Simulation summary

r2SCAN+D3(BJ) run on CdSe₂₄Ta₁₁ [P31m] finished: density of states within about 0.4 eV of the Fermi level = 0.570 states/eV per atom
optB88-vdW run on cubic Laves phase CaRh₂, neutral Nᵢ, 24-atom simulation cell finished: density of states within about 0.4 eV of the Fermi level = 0.902 states/eV per atom
r²SCAN run on SrIrGe3 [I4mm], neutral Sr vacancy, 25-atom cell, from the pure elements finished: formation energy = 4.0 eV
r²SCAN run on (112̄0) AuBiSr surface [P6̄m2], film 11.9 angstroms in thickness finished: surface energy = 0.6 J/m²
v2-sregTM run on CrMo, (110)-oriented film, around 10 Å in thickness finished: density of states within about 0.2 eV of the Fermi level = 0.901 states/eV per atom
r2SCAN+SOC run on AlIn₂Zr₃ [P4/mmm] finished: calculated band gap = 0.0 eV
r²SCAN run on N₂Zr₃ [Immm] finished: calculated band gap = 0.0 eV
r²SCAN run on (100) LaOSe₂Te surface [P4/nmm], film 6.2 angstroms in thickness finished: work function = 4.7 eV
PBEsol run on BaBr₆Ca₂ [P3̄1m] finished: volume = 36 Å³ per atom
PBEsol run on PdAu2Sn4 [C2/m], (010) surface, 10.4 Å film finished: work function = 4.5 eV
r²SCAN run on Au₂BaInSn, (100)-oriented film, thickness ~9 Å, Pt replacing the outermost Au atoms (remark: doubtful) finished: density of states within about 0.2 eV of the Fermi level = 0.631 states/eV per atom
r²SCAN run on (110) Cs₃H₆Ir surface [Fm3̄m], film 9.5 angstroms in thickness finished: electron affinity = 1.3 eV
PET-OMAD-S+D3(BJ) (machine-learned potential) run on Al4GaP2As3 [Cm] finished: bulk modulus = 78 GPa
PBEsol run on C-type Gd₂O₃, Zr_Gd (site 1 of 2), substituted fraction x = 1/16 finished: lattice constant a = 10.69 Å, mean distance from the doped site to its 6 nearest neighbours = 2.130 Å, change in volume per atom = -0.961 %
HSE06 run on (010) BaSb₂Zn₂ surface [Pnma], film 9.0 angstroms in thickness finished: ionization potential = 4.0 eV
PBEsol run on (100) AuGa₂InLa surface [Imm2], film 6.5 angstroms in thickness finished: density of states within about 0.2 eV of the Fermi level = 0.626 states/eV per atom